Calculated properties

Sc2InS [R3m] | GGA-PBEsol | formation enthalpy -1.22 eV/atom
In2Al4N3Sb3 [P3m1] | r²SCAN | formation enthalpy -0.28 eV/atom
Y2Au6Al [C2/m] | GGA-PBEsol (remark: doubtful: it relaxed to a cell whose proportions differ from the given one's by over 8%) | formation enthalpy -0.67 eV/atom
Co5CuIn6 [Cmmm] | GGA-PBEsol | formation enthalpy 0.10 eV/atom